DFT results

a-InGaZnO₄ model prepared by cooling at 3 K/ps, O atom (bonded to 1 In, 1 Ga and 1 Zn; 3.56 Å from the defect) at interstitial H (charge -1; as a hydroxyl; nearest metals Ga at 2.6 Å, Ga at 2.6 Å, Zn at 3.1 Å, Zn at 3.1 Å and Zn at 3.2 Å); LAK on r²SCAN geometries (remark: such values missed their lab check; a learned potential made the glass; metals trap two of the electrons, and in HSE06 such forms are almost never as stable as charge +1; includes a lasting rearrangement of the glass); NQCC C_Q for ¹⁷O: -1.60 MHz
amorphous oxide with a metal composition of In:Ga:Zn = 10:1:1, O atom (bonded to 2 In, 1 Ga and 1 Zn; 3.18 Å from the defect) at interstitial H (charge -1; as H on metal; nearest metals In at 1.8 Å, In at 2.0 Å, Ga at 3.2 Å, In at 3.3 Å and Zn at 3.5 Å); HSE06 on r²SCAN geometries (remark: such values missed their lab check; a learned potential made the glass; usually not the lowest form at this charge); NQCC C_Q for ¹⁷O: 3.32 MHz
amorphous oxide with a metal composition of In:Ga:Zn = 2:1:1, O atom (bonded to 2 In and 1 Ga; 3.42 Å from the defect) at interstitial H (charge -1; as H on metal; nearest metals Zn at 1.5 Å, Ga at 2.1 Å, In at 2.6 Å, In at 3.2 Å and Ga at 3.5 Å); DFT-r2SCAN (remark: such values missed their lab check; a learned potential made the glass; usually not the lowest form at this charge); NQCC C_Q for ¹⁷O: 4.79 MHz; quadrupolar asymmetry: 0.34
a-In-Zn-O (cation ratio In:Zn = 1:1), O atom (bonded to 2 In and 2 Zn; 3.38 Å from the defect) at an O vacancy (charge +2; the missing O was bonded to 2 In and 1 Zn; nearest metals In at 2.1 Å, Zn at 2.2 Å, In at 2.3 Å, Zn at 2.9 Å and In at 2.9 Å); HSE06 on r²SCAN geometries (remark: such values missed their lab check; a learned potential made the glass; the sign means little, as η is near 1); NQCC C_Q for ¹⁷O: -2.10 MHz